## alpha-Al2O3 (space group R-3c), C on O's site next to C on O's site, charge 0, C1 symmetry, atom: one of the defect's two C, with 1 C and 3 Al as neighbours
r²SCAN results
single-atom spring constant k_max along the stiffest direction with all other atoms clamped: 34.8 eV/Å²
middle eigenvalue of the on-site force-constant matrix with all other atoms held fixed: 21.5 eV/Å²
minimum principal value of the onsite force-constant tensor Φ_ii (all other atoms clamped): 17.3 eV/Å²

## α-gallium sesquioxide (space group R-3c), Ni atom occupying a Ga lattice site, defect conc. 1E20/cm3, q = -1, 2 unpaired e⁻, directional avg., excl. free-carrier scattering
r2SCAN + T-matrix and Boltzmann transport results
remark: this method missed its lab check on dopants that give free carriers; the defect's scattering is probably a little low; leaves out scattering by the defect's spin or reorientation
lattice thermal conductivity κ_L at 300 K for a boundary mean free path of 20 nm: 5.88 W/m·K
lattice thermal conductivity κ_L at 300 K for a boundary mean free path of 100 nm: 9.15 W/m·K
lattice thermal conductivity κ_L at 300 K for a boundary mean free path of 1000 nm: 13.5 W/m·K

## surface-hydroxylated anatase TiO2(001) (4.7 OH_t/nm²), N atom (in C10H31N5Ta; bonded to H, 2 C and Ta) of reacted Ta(NMe2)5 (turned into C10H31N5Ta (with H from the slab, on O)), surface coverage 0.78 nm⁻²
HSE06 ΔSCF on r2SCAN+rVV10 geometries results
remark: its lab check passed, but had no case like this; the real surface's full reconstruction is left out; other products may be lower
N 1s core ionization energy (relative to the vacuum level of the surface with no adsorbate, calibrated using one experimental peak): 405.00 eV

## non-crystalline In–Ga–Zn oxide with [In]:[Ga]:[Zn] = 1:2:1, Ga atom (bonded to 4 O; 3.16 Å from the defect) at an O vacancy (charge 0; the missing O was bonded to 1 In, 1 Ga and 1 Zn; nearest metals Ga at 1.7 Å, Zn at 1.7 Å, In at 2.9 Å, Ga at 3.1 Å and Ga at 3.2 Å)
r²SCAN results
remark: not checked against measurements; a learned potential made the glass; includes a lasting rearrangement of the glass; with the core hole its sign may differ
initial-state ΔBE(Ga 1s) vs. the Ga mean in the defect-free film: -0.24 eV
initial-state gallium 1s core-electron binding energy minus that of the same atom without the defect: -0.06 eV

## amorphous Ga-Zn mixed oxide with a molar Ga-to-Zn ratio of 2:1, Ga atom (bonded to 5 O; to 4 O without the defect; 2.98 Å from the defect) at interstitial H (charge -1; as H on metal; nearest metals Ga at 1.6 Å, Zn at 1.8 Å, Ga at 3.0 Å, Ga at 3.1 Å and Ga at 3.2 Å)
HSE06 on r2SCAN geometries results
remark: such values missed their lab check; a learned potential made the glass; usually not the lowest form at this charge; includes a lasting rearrangement of the glass
NQCC C_Q for Ga-71: -16.6 MHz

## an As dangling bond (backed by two Ga and one Al) near the interface of Al2O3 on As-terminated GaAs(001), 1.0 Å into the GaAs from interface 2, the lower As-terminated (001) face of GaAs against Al2O3, total charge +1, reaction: among the atoms of As-H, a step that breaks As-H and forms As-H and As-As
r²SCAN results
remark: one path at one site in one model; a more direct path may be much lower; not checked against measurements
transition-state energy relative to the neutral passivated site and a hole at the valence-band top of GaAs: 1.17 eV

## CH3CH2OH* dissociation into CH2CH2OH* + H* on the Ru(0001) surface at an acac coverage of 2.5 nm⁻², 1.59 nm² cell, acac: acetylacetonate
rev-vdW-DF2 results
remark: this method missed its lab check on clean surfaces' barriers; the clean surface's cell may differ in width
TS energy shift, covered minus clean surface, gas-referenced: 0.06 eV

## amorphous In-Zn mixed oxide with a molar In-to-Zn ratio of 1:2, Zn atom (with a share of the trapped electrons; neighbours O at 1.93, 1.99 and 2.15 Å; nearest metal Zn at 2.36 Å; 2.96 Å from the defect) at interstitial H (charge -1; as a hydroxyl; nearest metals Zn at 2.2 Å, Zn at 2.5 Å, Zn at 2.6 Å, In at 2.8 Å and In at 2.9 Å)
HSE06 on r2SCAN geometries results
remark: such values missed their lab check; a learned potential made the glass; it may ionize in a larger cell; metals trap two of the electrons, and in HSE06 such forms are almost never as stable as charge +1
⁶⁷Zn quadrupolar coupling constant C_Q: 24.5 MHz
asymmetry η_Q of the quadrupole coupling tensor: 0.50